Simulation summary

| Compound | Symmetry | System | Theory | Result |
|---|---|---|---|---|
| NbWSSe3 | P3m1 | (0001)-plane biaxial strain: +0.5% | PBE+D3(BJ) | cell parameter a 3.327 Å; lattice constant c 12.50 Å; crystallographic density Dx 7.561 g/cm3; average distance from each atom to its closest neighbor 2.525 Å; shortest bond length from Se to its first coordination sphere 2.554 Å; distance from selenium to the furthest atom in its first coordination sphere 2.577 Å |
| ordered NaMnAs0.5Sb0.5 | P4mm | under uniaxial strain of +2.4% in the [110] direction | PBEsol | cell parameter a 4.205 Å; lattice constant c 7.192 Å; crystallographic density Dx 4.604 g/cm3; average distance from each atom to its closest neighbor 2.735 Å; shortest bond length from Na to its first coordination sphere 3.098 Å; distance from sodium to the furthest atom in its first coordination sphere 3.689 Å |
| SnWO5 | Pm | (001)-plane biaxial strain: -0.5% | PBEsol | cell parameter a 3.776 Å; cell parameter along the b axis 3.759 Å; lattice constant c 6.729 Å; crystallographic density Dx 6.707 g/cm3; average distance from each atom to its closest neighbor 1.896 Å; shortest bond length from O to its first coordination sphere 1.798 Å |
| Ba7Cr2Al2Ge9 | Fmm2 | - | PBE | cell parameter a 10.36 Å; cell parameter along the b axis 26.26 Å; lattice constant c 8.671 Å |